formula	case	theory	remark	result
initially bare W(110), after adsorbing 14.2 H per nm²	reaction 1/2 H2(g) → H(surface), 0.85 nm² cell	r2SCAN+rVV10	this method missed its lab check	ΔE_r averaged over coverage from 0 to this value -0.83 eV; ΔE_r averaged over the coverage interval starting at 10.6 nm⁻² and ending at this coverage -0.76 eV
hydroxylated anatase TiO2 (001) (4.7 terminal OH nm⁻²) loaded with 1.6 HF nm⁻²	reaction HF(g) → HF(surface, split or whole), 1.28 nm² slab cell	HSE06//r2SCAN+rVV10	not checked against measurements; a rebuilt layer, which a real surface needn't reach	ΔE_r averaged over coverage from 0 to this value -0.95 eV; ΔE_r averaged over the coverage interval starting at 0.8 nm⁻² and ending at this coverage -0.83 eV
HF-adsorbed fluorinated wurtzite ZnO(0001) (7.4 HF/nm² on a surface with 5.6 bridging F/nm²)	reaction HF(g) → HF(surface, split or whole), 1.08 nm² slab cell	HSE06//r2SCAN+rVV10	not checked against measurements; a rebuilt layer, which a real surface needn't reach; the polar slab has an unscreened field	ΔE_r averaged over coverage from 0 to this value -1.14 eV; ΔE_r averaged over the coverage interval starting at 5.6 nm⁻² and ending at this coverage -0.48 eV
O-covered TiN(100) at a coverage of 22.4 O atoms/nm², starting from the clean surface	reaction H2O(g) → O(surface) + H2(g), 0.71 nm² slab cell	RPBE//r2SCAN+rVV10	not checked against measurements; a rebuilt layer, which a real surface needn't reach; the slab may be too thin	ΔE_r averaged over coverage from 0 to this value -0.21 eV
amorphous Al2O3 with 0.9 oxygen atoms per nm² of its clean surface exchanged for chlorine at 2 Cl per O	reaction O(surface) + 2 HCl(g) → 2 Cl(surface) + H2O(g), 1.11 nm² slab cell	RPBE//r2SCAN+rVV10	not checked against measurements; a rebuilt layer, which a real surface needn't reach; one patch of a glass that a learned potential made	ΔE_r averaged over coverage from 0 to this value -1.72 eV
initially bare (100) surface of MgO after replacing 0.7 O per nm² with 2 Br each	reaction O(surface) + 2 HBr(g) → 2 Br(surface) + H2O(g), 1.41 nm² slab cell	rev-vdW-DF2//r2SCAN+rVV10	not checked against measurements	ΔE_r averaged over coverage from 0 to this value -0.71 eV
clean p(2×2)-reconstructed Ge(100) surface with asymmetric (buckled) dimers after uptake of 12.5 H atoms/nm²	reaction 1/2 H2(g) → H(surface), 1.28 nm² slab cell	RPBE//r2SCAN+rVV10	r2SCAN+rVV10 missed its lab check on metals; a rebuilt layer, which a real surface needn't reach	ΔE_r averaged over coverage from 0 to this value -0.09 eV; ΔE_r averaged over the coverage interval starting at 9.4 nm⁻² and ending at this coverage 0.26 eV
HF/Si(100) at a coverage of 0.8 HF per nm², starting from the clean p(2×2) buckled-dimer surface	reaction HF(g) → HF(surface, split or whole), 1.18 nm² slab cell	rev-vdW-DF2//r2SCAN+rVV10	r2SCAN+rVV10 missed its lab check on metals	ΔE_r averaged over coverage from 0 to this value -2.81 eV
H-covered InP(110) at a coverage of 16.3 H atoms/nm², starting from the clean surface	reaction 1/2 H2(g) → H(surface), 1.47 nm² slab cell	RPA@PBEsol//r2SCAN+rVV10	r2SCAN+rVV10 missed its lab check on metals; a rebuilt layer, which a real surface needn't reach	ΔE_r averaged over coverage from 0 to this value 0.08 eV
initially bare amorphous InGaZnO4, after replacing 3.4 O per nm² by S	reaction O(surface) + H2S(g) → S(surface) + H2O(g), 1.16 nm² cell	RPBE//r2SCAN+rVV10	not checked against measurements; one patch of a glass that a learned potential made	ΔE_r averaged over coverage from 0 to this value -1.11 eV; ΔE_r averaged over the coverage interval starting at 1.7 nm⁻² and ending at this coverage -0.93 eV
bare Pt(111) following bromine adsorption, 1.2 × 10¹⁴ cm⁻² Br added	reaction HBr(g) → Br(surface) + 1/2 H2(g), 0.80 nm² slab cell	r2SCAN+rVV10	this method missed its lab check; r2SCAN+rVV10's magnetism here may be an artefact	ΔE_r averaged over coverage from 0 to this value -1.25 eV
initially bare Rh(111), after adsorbing 16.1 H per nm²	reaction H(g) → H(surface), 0.75 nm² cell	RPBE//r2SCAN+rVV10	r2SCAN+rVV10 missed its lab check; r2SCAN+rVV10's magnetism here may be an artefact	ΔE_r averaged over coverage from 0 to this value -2.60 eV
bare Al(110) following fluorine adsorption, 17.8 × 10¹⁴ cm⁻² F added	reaction F(g) → F(surface), 0.90 nm² slab cell	RPBE//r2SCAN+rVV10	r2SCAN+rVV10 missed its lab check; a rebuilt layer, which a real surface needn't reach	ΔE_r averaged over coverage from 0 to this value -5.20 eV
initially bare (10-10) surface of AlN after replacing 4.3 N per nm² with 3 Br each	reaction N(surface) + 3/2 Br2(g) → 3 Br(surface) + 1/2 N2(g), 0.93 nm² slab cell	RPBE//r2SCAN+rVV10	not checked against measurements; a rebuilt layer, which a real surface needn't reach	ΔE_r averaged over coverage from 0 to this value -2.78 eV
Si0.5Ge0.5(100)-(2×1), initially with one H on each dimer atom, in which 3.3 H per nm² have been swapped for Cl	reaction H(surface) + 1/2 Cl2(g) → Cl(surface) + 1/2 H2(g), 1.23 nm² slab cell	HSE06//r2SCAN+rVV10	r2SCAN+rVV10 missed its lab check on metals; one random arrangement of the alloy	ΔE_r averaged over coverage from 0 to this value -1.64 eV
Cl-covered NiAl(110) at a coverage of 8.7 Cl atoms/nm², starting from the clean surface	reaction 1/2 Cl2(g) → Cl(surface), 0.92 nm² slab cell	r2SCAN+rVV10	this method missed its lab check	ΔE_r averaged over coverage from 0 to this value -2.22 eV; ΔE_r averaged over the coverage interval starting at 4.3 nm⁻² and ending at this coverage -2.29 eV